Computed values

(100)-oriented orthorhombic GaB<sub>2</sub>N<sub>3</sub> surface in Imm2, no. 44, film 6.8 angstroms in thickness; PBEsol; computed band gap 2.0 eV
indium(III) oxide (In<sub>2</sub>O<sub>3</sub>), (0001)-oriented film, about 10 Å thick, with yttrium in place of the outermost indium; LDA; electron affinity 2.3 eV
MoSeTe in Pnma; PET-OMat-S+D3(BJ) (machine-learned potential); lowest optical phonon at the zone centre (negative if imaginary) 22.85 cm⁻¹
monoclinic In<sub>2</sub>Sc<sub>3</sub>N<sub>5</sub> in C2/m, no. 12; PBE; lattice constant a 10.71 Å; lattice constant b 3.266 Å; lattice constant c 7.970 Å; β of the conventional cell 119.4 °
SbAsP2 in P1, sheet, 3 layers; r2SCAN+D3(BJ); computed band gap 0.0 eV
Hg3Zn2CdS3Se3 in P31m, neutral S vacancy (next to 1 Cd and 3 Hg), 36-atom cell; PBE0; computed widest gap near the Fermi level 2.465 eV; computed gap between filled and empty levels 2.465 eV
(110)-oriented cubic LiNaSiH<sub>6</sub> surface in F-43m, no. 216, film 5.0 angstroms in thickness; PBE+D3(BJ); ionization potential 5.0 eV
hexagonal diamond Si in P63/mmc, (0001) surface, 9.5 Å film, hydrogen-capped; PBEsol; ionization potential 4.5 eV